Calculated properties

* Cd4ZnHgS3Te3 (Cm): DFT-r2SCAN alloy formation enthalpy from the Cm parent compounds Cd4Hg2S3Te3 and Cd4Zn2S3Te3 -5.579 meV/atom